| compound | system | functional | remark | result |
|---|---|---|---|---|
| monoclinic zirconia | pair made of Nb at the Zr position and an O-site vacancy, charge 0, spin 1/2, on the O site with 4 Zr at a mean 2.21 Å, about C1 symmetry, nucleus: Zr with 7 O at 2.05 to 2.27 Å, 3.57 Å from the atom with the most spin | PBEsol on HSE06 geometries | hardly checked against measurements for such a metal; the isotropic part lacks core polarization | axial ⁹¹Zr hyperfine coupling b (A∥ = a + 2b) -0.35 MHz |
| single adatom of Hf at a step of type A (square microfacet) on Ti(0001) | - | transition-state theory on RPBE with PBEsol's prefactor | the same calculation in r2SCAN+rVV10 missed its lab check on barriers | rate per path of hopping along the step's foot (25 °C) 29000 s⁻¹; rate per path of hopping along the step's foot (100 °C) 1.1e+06 s⁻¹; rate per path of hopping along the step's foot (250 °C) 6.6e+07 s⁻¹; rate per path of hopping along the step's foot (400 °C) 6.5e+08 s⁻¹ |